r2SCAN on r2SCAN+rVV10 geometries gives an F atom (in F5Mo; bonded to Mo, and to Rh of the surface; F-Mo 2.04 Å, F-surface Rh 2.23 Å; one of 2 alike) of the adsorbed product of the step MoF6 → MoF5* + F* on clean (111) surface of rhodium (surface coverage 1.01 nm⁻²) (remark: the product may have lower forms) a Bader charge on F in the ground state of -0.65 e, a Bader charge on core-ionised F, counting the hole's positive charge of -0.03 e and a Bader electrons gained by the adsorbate upon core-hole creation (overestimates the charge transfer) of 0.61. DFT-r2SCAN gives an In atom (bonded to 6 O at 2.11 to 2.41 Å) in non-crystalline InGaZnO4 formed by cooling at 270 kelvin per picosecond (pristine, quenched model 7) (remark: such values missed their lab check, which had only other elements; a learned potential made the glass; the sign means little, as η is near 1) a quadrupole coupling constant C_Q of ¹¹⁵In of 167 MHz and a η_Q of 0.94. DFT-PBEsol gives perovskite-structured LaAlO3 (I4/mcm phase, (001) film, biaxial strain of -2%) (remark: not checked against measurements) a strain-induced energy change ΔE from the zero-stress state of 40.7 meV per formula unit and an average in-plane stress σ_avg (> 0 for tension) of -7.0 GPa. HSE06 on r2SCAN geometries gives the 40 In atoms in amorphous In-Ga-Zn-O (In:Ga:Zn = 5:1:3) (pristine, quenched model 4) (remark: such values missed their lab check, which had only other elements; a learned potential made the glass) an all-site mean magnitude of C_Q (e²qQ/h) for ¹¹⁵In of 218 MHz, a ⟨abs(C_Q)⟩ of ¹¹⁵In over the 18 sites with 5 In–O bonds each of 242 MHz and a ⟨abs(C_Q)⟩ of ¹¹⁵In over the 22 sites with 6 In–O bonds each of 199 MHz. CCSD(T)//ωB97X-D3(BJ) gives the gas-phase dissociation InMeI → InI + CH3 (remark: not checked against measurements) a bond dissociation energy at 0 K of 0.61 eV. harmonic transition-state theory on RPBE//rev-vdW-DF2 gives CH2N(ads) → HCN(ads) + H(ads) on Si-terminated TaSi2(10-12) (remark: the surface itself rearranges) a log₁₀ of the forward rate constant k_f (s⁻¹) at 200 °C of -1.2, a log₁₀ of the forward rate constant k_f (s⁻¹) at 300 °C of 1.3, a log₁₀ of the forward rate constant k_f (s⁻¹) at 400 °C of 3.1 and a log₁₀(k_−1/s⁻¹), reverse step, per site with θ = 1 for each reacting adsorbate, T = 300 °C of 3.5. DFT-r2SCAN predicts that an ordered alloy formed by replacing 1 out of every 2 Si atoms with Ge in Si [Fd-3m] (SiGe (F-43m), uncharged cell, stretched in the [111] direction with all other strains free to relax) (remark: not checked against measurements; earlier instabilities weren't tested) has a theoretical tensile strength, taken at the first true-stress peak of 17.9 GPa, an engineering strain at the peak of the tensile stress–strain curve of 17.5 % and a relative change in theoretical tensile strength σ_th vs. the pure host of -16.1 %. DFT-r2SCAN predicts that Rh_ad on Rh/Si-terminated RhSi(010) (MnP type) (non-reconstructed surface) (remark: this method missed its lab check on pure metals' adatoms) has an energy barrier to migration parallel to [100] of 1.10 eV and an effective diffusion barrier along [100], formation energy plus migration barrier, stoichiometric crystal at 300 °C of 1.50 eV. DFT-HSE06 gives substitutional Cl on the O site in amorphous In-Zn-O (In:Zn = 1:2) (mean across sites, E_F at CBM, reservoirs ½Cl2 and ½O2) (remark: a learned potential made the glass; not checked against measurements; some of its traps are shallow in r2SCAN, and may ionise in a larger cell) an E_f (q = -1) of 2.87 eV. r2SCAN ΔSCF on r2SCAN+rVV10 geometries gives a C atom (in C6H18N3Ti; bonded to 3 H and N; C-N 1.44 Å) of the adsorbed product of the step Ti(NMe2)4 → Ti(NMe2)3* + NMe2* on clean (0001) surface of ruthenium (surface coverage 0.99 nm⁻²) (remark: not checked against measurements; the product may have lower forms) an initial-state part of the C 1s shift (relative to C bonded to 3 H and N in gaseous Ti(NMe2)4, after adding the adsorbate-free surface's work function) of 1.50 eV. rev-vdW-DF2//r2SCAN+rVV10 gives (cyclopentadienyl)tris(dimethylamido)hafnium adsorbed on amorphous MoO3 with 4.1 OH per nm² (a model of molybdenum's native oxide) (1.46 nm² cell) (remark: not checked against measurements; an electron probably moves on adsorption; one patch of a glass that a learned potential made) an adsorption energy of the intact molecule, negative when bound of -1.11 eV. r2SCAN+rVV10 predicts that magnesium-doped Hf0.5Zr0.5O2, monoclinic P21/c polymorph, 6.25% cation-site substitution, 3.12% of O sites vacant as compensation (in-plane cell vectors of the polar phase's (001) plane scaled by +2% biaxial strain, own orientation of lowest energy, one special quasi-random Hf15Zr15Mg2O62 cell) has an average Bader charge of Mg of 1.77 e, an average Bader charge of Hf of 2.72 e, an average Bader charge of Zr of 2.68 e and an average Bader charge of O of -1.36 e. DFT-HSE06 predicts that one extra H2O molecule (intact or dissociated into two OH groups) in amorphous In-Ga-Zn-O (In:Ga:Zn = 2:1:3) (at a site beside a void where it rests at charge 0 as two hydroxyls, with O bonded to Zn at 2.03 Å, Zn at 2.23 Å, In at 2.27 Å, and O bonded to Ga at 1.89 Å, Zn at 1.99 Å, Zn at 2.20 Å, Fermi level at the conduction band minimum, against water vapour) (remark: a learned potential made the glass; not checked against measurements, and a related check on crystals missed; without dispersion; one site in one model; includes a lasting rearrangement of the glass) has an E_f (q = 0) of -1.28 eV. DFT (LDA) predicts that layered hexagonal (held flat) AlN with Mg on 25% of the cation sites and Ta on 12.5% of the cation sites (clamped to the wurtzite phase's (0001) plane at +2% biaxial strain, one quasi-random Al30Mg12Ta6N48 cell) (remark: not checked against measurements) has a ΔE vs. wurtzite film of 68.7 meV per formula unit. B2GP-PLYP-D3(BJ)//ωB97X-D3(BJ) gives the electron-induced heterolytic dissociation Ru(CO)(PH3) → Ru(PH3)⁻ + CO⁺ in the gas phase (remark: not checked against measurements; a ground state's spin is unsure) an E_th (thermochemical, 0 K) of 15.74 eV. DFT-r2SCAN predicts that the noncentrosymmetric orthorhombic Pca2₁ polymorph of HfO2 (biaxial strain +2% in the (001) film plane, domain-wall-free polarization switching through the t-phase) (remark: the same calculation in r2SCAN+rVV10 missed its lab check; the tetragonal structure is no minimum here, so the path may pass by others; real films switch at far lower fields) has an ideal coercive field from the steepest point of the switching energy profile, forward of 17.0 MV/cm and an E_c (intrinsic, max. path slope, backward) of 16.8 MV/cm.